| crystal | symmetry | case | theory | remark | average electron effective mass [mₑ] |
|---|---|---|---|---|---|
| ScAlO3 | C2/m | - | AM05 | - | 1.32 |
| ScIn2Ga3Al6P12 | P1 | - | PBE | - | 0.32 |
| Ag10P2S8ICl3 | Cm | - | r2SCAN | - | 0.24 |
| 2H-WTe2 | - | two-dimensional structure, 4-layer | LDA | - | 0.44 |
| Pb4Hf2ZrSnO12 | Amm2 | - | PBEsol | - | 0.32 |
| SnGeSeS3 | Pm | - | optB88-vdW | - | 0.47 |
| ordered HfS0.5Se1.5 | Pm | two-dimensional structure, 2-layer | rev-vdW-DF2 | - | 0.34 |
| Al4Sb3Bi | Pmm2 | - | PBEsol | doubtful | 0.14 |
| As3PNb4O16 | P1 | - | LDA | - | 2.82 |
| InGaSeTe | R3m | two-dimensional structure, 2-layer | r²SCAN+D3(BJ) | doubtful | 0.15 |
| AlGaTeSe | P3m1 | - | LDA | doubtful | 0.12 |
| La2Zr2O7 | Fd-3m | - | r2SCAN | - | 1.09 |
| tetradymite-type Bi2Te2Se | - | two-dimensional structure, 2-layer | vdW-DF2 | - | 0.09 |
| Sn2GeSiO8 | P-1 | - | AM05 | - | 0.25 |
| Sn3PtSe4S4 | C2/m | - | PBEsol | doubtful: the gap is so narrow that the bands may be inverted | 0.53 |
| KRb3Na4Te4 | P-43m | - | PBEsol | - | 0.25 |
| Sn2GeSiN4 | Pma2 | - | PBE | - | 0.31 |
| SnGeSi2O8 | P1 | - | r2SCAN | - | 0.69 |
| ScInO3 | R3c | - | r2SCAN | - | 0.41 |
| CdBiS2I | C2/m | - | r2SCAN | - | 0.34 |
| Fe2TaVO8 | Amm2 | - | r2SCAN | - | 1.79 |
| 3R-WS2 | R3m | two-dimensional structure, 3-layer | revTPSS | - | 0.30 |
| ordered Mg0.25Zn0.75O | Pm | - | PBE | - | 0.22 |
| tetragonal BiOI | - | two-dimensional structure, 2-layer | rev-vdW-DF2 | - | 0.18 |